Ti4O4N (space group I4/m); DFT (r2SCAN); ρ 4.92 g/cm3; energy above the lowest-energy combination of other phases 50 meV/atom; cohesive energy 6.64 eV per atom; total DOS at the Fermi energy 0.25 per eV per atom
ScAl3O6 (space group Pna2_1); DFT (r2SCAN); average volume per atom 9.8 Å³ per atom
Cu2CrVO4 (space group P2/m); DFT (r2SCAN); net spin moment 0.00 μB per atom
Mn6FeIr3Ga2 (space group I-4m2); DFT (r2SCAN); largest atomic magnetic moment 3.72 Bohr magnetons; saturation magnetisation μ_0M_s 0.20 T; spin polarization ratio at the Fermi energy (absolute value) 5 %
Fr6Te2S (space group Pnma); r2SCAN+rVV10; net spin moment 0.00 μB per atom
VO2 (space group F-43m); r2SCAN+U (remark: not an altermagnet); current spin polarization along the optimal direction 0.00 %; maximum altermagnetic spin splitting 0.00 eV; average AM spin splitting 0.000 eV
Ta7Bi (space group P4/nmm), nonmagnetic calculation; DFT (r2SCAN); E_f 0.02 eV per atom
HfGe4Bi5 (space group Pmm2); r2SCAN+rVV10; ρ 9.77 g/cm3; energy above the lowest-energy combination of other phases 181 meV/atom; cohesive energy 3.54 eV per atom; total DOS at the Fermi energy 0.42 per eV per atom
Ti3W5Co2 (space group P4/mmm), (110) slab; DFT (r2SCAN); surface energy 2.92 J m-2
AgNiPS4 (space group C2); r2SCAN+rVV10; average volume per atom 21.1 Å³ per atom
Te2Se2O3 (space group P212121); r2SCAN+rVV10; calculated VBM–CBM gap 0.75 eV
NaGaAl2As2Se2 (space group P-4m2); DFT (r2SCAN); net spin moment 0.00 μB per atom